L12 Pt3Sn [Pm-3m], (111) surface by r2SCAN+rVV10 → surface formation energy 1.73 J/m²
Na<sub>3</sub>AlAs<sub>2</sub> [Ibam, No. 72] by r2SCAN meta-GGA → ε<sub>elec</sub> from r2SCAN 6.42
ZrTi<sub>2</sub>Ge [P4<sub>2</sub>/n, No. 86] by r2SCAN meta-GGA → surface energy weighted by Wulff facet area fractions 1.827 J/m², fractional area of the dominant set of symmetry-equivalent faces on the Wulff polyhedron 24 %, flatness of the equilibrium crystal shape 1, particle elongation (Gibbs–Wulff construction) 1.04, sphericity of the equilibrium crystal shape 0.97, formation energy at a particle size of 5 nm -0.244 eV atom⁻¹
chalcopyrite CuGaS<sub>2</sub> [I-42d, No. 122], non-spin-polarized by r2SCAN meta-GGA → calculated density 4.41 g cm⁻³, cohesive energy of the solid 3.86 eV atom⁻¹; vs experiment: CuGaS2 (gallite, I-42d): density = 4.35 g/cm³ (calculated from X-ray cell)